Computed values

GFN1-xTB (tight binding) predicts that rock-salt VC in Fm-3m (-2% biaxial strain in the (001) plane) (remark: without LO-TO splitting) has a highest-frequency Γ mode without LO–TO splitting of 492 cm-1. SevenNet-0 (machine-learned potential) predicts that ordered PbHf0.5Ti0.5O3 in P4mm, no. 99 has a cell volume per atom of 14 Å3/atom. PBE gives Ru2CoSn in Fm-3m, no. 225 a density of states within about 0.4 eV of the Fermi energy of 1.332 states/eV per atom, a spin polarization near the Fermi level of -21.73 % and a maximum spin magnetic moment on a single atom of 1.837 μ_B. PBE gives Na2TaNbO6 in R-3 an enthalpy of formation of -2.6 eV per atom. LDA+SOC gives ordered Ga0.5Al0.5 in R-3m, no. 166 (-3% biaxial strain in the (0001) plane, other dimensions held) a density of states within about 0.2 eV of the Fermi energy of 0.388 states/eV per atom and an average Fermi velocity of 14.09 10⁵ m/s. SevenNet-l3i5 (machine-learned potential) predicts that ordered HgS0.25Te0.75 in Pmm2, no. 25 has a cell volume per atom of 34 Å3/atom. PBEsol predicts that CuO (copper monoxide) in P42/mnm, no. 136 has a density of states within about 0.2 eV of the Fermi energy of 0.953 states/eV per atom. PBE gives 4H-SiC in P63mc (+2% biaxial strain in the (0001) plane) an ε(0) of 11. Experiment gives unstrained SiC (4H, P63mc) a static permittivity of 9.7 (300 K). PBE predicts that RbMnTe2 in I-4m2, no. 119 (+3% biaxial strain in the (001) plane, other dimensions held) has a net magnetization of 1.0 Bohr magnetons per atom. rVV10 predicts that HfPtS4 in P2/m (+1.5% biaxial strain in the (100) plane) has a cell volume per atom of 21 Å3/atom. optB86b-vdW predicts that InBNSb in Cm, no. 8 (remark: doubtful) has a density of states within about 0.2 eV of the Fermi energy of 0.179 states/eV per atom. PBE predicts that Fe6Au13Al7 in R-3 has a cell volume per atom of 16 Å3/atom.